RbAcSiO4 [Pnma] was studied in HSE06, where its computed band gap equals 6.44 eV.

Within r2SCAN, LiNi12In28 [Pm-3m] is found to have a computed band gap of 0.00 eV.

Within HSE06, O3-NaCrO2 [R-3m] is found to have a computed band gap of 4.87 eV.

Within r2SCAN, C16 O48 Os1 Zn15 [R3̄, rhombohedral] is found to have a computed band gap of 1.55 eV.

Al6 Dy5 La1 O18 [Pmc2₁, orthorhombic] was studied in HSE06 (remark: 4f levels left out), where its computed band gap equals 6.71 eV.

S38 Ta6 Ti1 V12 W1 [P3̄, trigonal] was studied in HSE06, where its computed band gap equals 0.00 eV.

B3 Bi2 Br3 [P1, triclinic] was studied in r2SCAN+rVV10, where its computed band gap equals 1.71 eV.

iron diboride (FeB₂) [Pnma, orthorhombic] was studied in r2SCAN, where its computed band gap equals 0.07 eV.

Cr1 F32 Sr3 Y8 [Cm, monoclinic] was studied in r2SCAN0, where its computed band gap equals 6.67 eV.

Within r2SCAN, Sc6Ge2VS6 [Fm-3m] is found to have a computed band gap of 0.00 eV.

F1 Ga1 O1 [Pnma, orthorhombic] was studied in HSE06, where its computed band gap equals 5.07 eV.

Within HSE06, As4 Cd1 Ge2 Zn1 [I4̄2m, tetragonal] is found to have a computed band gap of 0.00 eV.